amorphous In-Ga-Zn oxide (In:Ga:Zn = 1:1:4), O atom (bonded to 3 Zn; to 4 Zn without the defect; 3.25 Å from the defect) at an O vacancy (charge 0; the missing O was bonded to 1 Ga and 2 Zn; nearest metals Ga at 1.5 Å, Zn at 1.7 Å, Zn at 1.7 Å, Zn at 3.4 Å and Zn at 3.4 Å) by r2SCAN meta-GGA (remark: not checked against measurements; a learned potential made the glass; with the core hole its sign may differ) → initial-state chemical shift of the O 1s binding energy from its mean in the defect-free film -0.55 eV, initial-state ΔBE(O 1s) vs. the same atom without the defect -0.19 eV
amorphous indium gallium zinc oxide with an atomic ratio of In:Ga:Zn = 10:1:1, O atom (bonded to 2 In and 1 Zn; to 3 In and 1 Zn without the defect; 2.51 Å from the defect) at interstitial H (charge -1; as a hydroxyl; nearest metals In at 2.5 Å, In at 2.6 Å, In at 2.8 Å, In at 2.8 Å and Zn at 3.4 Å) by r2SCAN meta-GGA (remark: not checked against measurements; a learned potential made the glass; it may ionize in a larger cell; metals trap two of the electrons, and in HSE06 such forms are almost never as stable as charge +1; without the cell's charged background, about 0.2 eV higher per unit of positive charge; with the core hole its sign may differ) → initial-state chemical shift of the O 1s binding energy from its mean in the defect-free film -0.51 eV, initial-state ΔBE(O 1s) vs. the same atom without the defect -0.65 eV
indium gallium oxide (amorphous, 3 In per 1 Ga), O atom (bonded to 2 In and 2 Ga; 3.82 Å from the defect) at an O vacancy (charge 0; the missing O was bonded to 3 In; nearest metals In at 1.8 Å, In at 2.2 Å, In at 2.3 Å, In at 2.8 Å and Ga at 3.8 Å) by r2SCAN meta-GGA (remark: not checked against measurements; a learned potential made the glass; with the core hole its sign may differ) → initial-state chemical shift of the O 1s binding energy from its mean in the defect-free film 0.25 eV, initial-state ΔBE(O 1s) vs. the same atom without the defect -0.16 eV
low-density amorphous InGaZnO4 (5.24 g/cm³), O atom (bonded to 1 In, 1 Ga and 1 Zn; 2.41 Å from the defect) at an O vacancy holding one H (charge -1; as H on metal; the missing O was bonded to 1 In and 2 Zn; nearest metals In at 1.7 Å, Zn at 1.8 Å, Zn at 1.9 Å, Zn at 2.5 Å and Zn at 3.2 Å) by r2SCAN meta-GGA (remark: not checked against measurements; a learned potential made the glass; metals trap two of the electrons, and in HSE06 such forms are almost never as stable as charge +1; without the cell's charged background, about 0.2 eV higher per unit of positive charge; with the core hole its sign may differ) → initial-state chemical shift of the O 1s binding energy from its mean in the defect-free film -0.28 eV, initial-state ΔBE(O 1s) vs. the same atom without the defect -0.12 eV